First-principles data

formula, case, functional, remark, result
hydrolysis of the Si–Ge bond in the SiGe cluster model SiH(OH)2-GeH3 by H2O in aqueous solution, "3 additional explicit water molecules, pure water, direct pathway without an adduct, not the lowest path found", PBE0-D3(BJ)/SMD//B3LYP-D4, this method missed its lab check; ωB97M-V's barriers for Ge and SiGe are far above those from measured etch rates, Gibbs energy barrier at 25 °C (largest rise from the reactants or any minimum reached first) 75.0 kJ/mol
S⁻ formation via the gas-phase ion-pair process RhS + e → S⁻ + Rh⁺ + e, -, ωB97M-V//ωB97X-D3(BJ), "not checked against measurements; unsure, as CCSD(T) disagrees; an atom's spin-orbit lowering may be too small", thermochemical threshold energy at 0 K 8.54 eV
gaseous SiCl2(OH2), name: aquadichlorosilicon, ωB97M-V//ωB97X-D3(BJ), not checked against measurements, vertical ionization energy 9.22 eV; adiabatic ionization energy 8.27 eV; adiabatic electron affinity (the anion is in loosely held pieces) 1.01 eV; anion vertical detachment energy (the anion is in loosely held pieces) 1.72 eV
"SiCl4 adsorbed on Si(100)-(2×1), with one Cl on each dimer atom", "coverage 0.85 per nm², intact", r2SCAN+rVV10, -, net Bader charge on the adsorbate 0.00 e; vacuum level shift on adsorption 0.03 eV
gaseous Al(vinyl), name: vinylaluminium, B2GP-PLYP-D3(BJ)//ωB97X-D3(BJ), not checked against measurements; more diffuse functions might bind the anion more; the ion is at best metastable, adiabatic electron affinity 0.07 eV; anion vertical detachment energy 0.09 eV
HfO2/SiO2 (Al-doped) on Si(001), O atom (bonded to 2 Si at 1.60 to 1.64 Å with an angle of 152°; 3.3 Å from the defect's centre; 1.0 Å into the amorphous SiO2 from the Si/SiO2 interface at the channel's upper face) at a Si dangling bond (backed by three Si) (charge 0; spin moment 1 μB; 0.7 Å into the Si from the Si/SiO2 interface at the channel's upper face) in a stack, PBEsol ΔSCF on HSE06 geometries, atoms' shifts narrowly missed their lab check; one small model of the interface, initial-state part of the O 1s shift (relative to the mean line inside the amorphous SiO2 on the channel's upper face without the defect) 0.02 eV; final-state (screening) part of the O 1s shift (relative to the mean line inside the amorphous SiO2 on the channel's upper face without the defect) -0.72 eV
"Ge(111), with one H on each top Ge atom", "recoil ejection of GeH from the surface, kick along the outward normal to the group GeH as a whole, which has 3 Ge-Ge bonds to the surface and whose Ge lies 1.55 Å below the highest atom, 1.25 nm² cell at 0 K", DFT-r2SCAN, Bader's method divides the host's own bonds unreliably, Bader charge of the kicked Ge (before the kick) 0.28 e; mean Bader charge of the Ge bonded to it (before the kick) 0.00 e
Si-doped polar orthorhombic HfO2 (Pca2₁) with Si on 6.25% of cation sites, "ε = +1% (biaxial), (111) film, Hf30Si2O64 SQS supercell, uniform P reversal, spacer and polar layers trading places", DFT-PBEsol, the same calculation in r2SCAN+rVV10 missed its lab check; real films switch at far lower fields, intrinsic coercive field from the path's steepest slope (forward) 7.9 MV/cm; intrinsic coercive field from the path's steepest slope (backward) 8.0 MV/cm
the reaction CH3CH2OH* → CH3CHOH* + H* on Ru(0001), -, rev-vdW-DF2, this method missed its lab check, activation barrier from the adsorbed reactant 0.63 eV; energy of the transition state relative to the gas-phase reactant -0.20 eV
In2O3 in the amorphous state, "In atom (neighbours O at 2.08, 2.13, 2.31, 2.40 and 2.61 Å; H at 1.81 Å; nearest metal In at 3.22 Å; 1.81 Å from the defect) at an O vacancy holding one H (charge +1; as H on metal; the missing O was bonded to 3 In; nearest metals In at 1.9 Å, In at 2.3 Å, In at 2.4 Å, In at 3.4 Å and In at 4.0 Å)", LAK on r2SCAN geometries, "such values missed their lab check, which had only other elements; a learned potential made the glass", quadrupole coupling C_Q of ¹¹⁵In -286 MHz; field-gradient asymmetry η 0.64
InGaZnO4 in the amorphous state, "O atom (bonded to 1 In, 1 Ga and 1 Zn; 3.09 Å from the defect) at an O vacancy holding two H (charge +2; as one H on metal and a hydroxyl; the missing O was bonded to 2 In and 1 Zn; nearest metals In at 2.0 Å, In at 2.3 Å, Zn at 2.7 Å, Ga at 3.4 Å and Ga at 3.6 Å)", DFT-r2SCAN, "not checked against measurements; a learned potential made the glass; the structure isn't a minimum in HSE06; without the cell's charged background, about 0.2 eV higher per unit of positive charge; with the core hole its sign may differ", initial-state O 1s binding-energy shift (relative to its element's mean in the defect-free film) -0.15 eV; initial-state O 1s binding-energy shift (relative to the same atom without the defect) 0.35 eV
gas-phase dissociation Mg(EtCp)2 → Mg(EtCp) + EtCp, -, r2SCAN-D4//ωB97X-D3(BJ), not checked against measurements, bond dissociation energy at 0 K 3.23 eV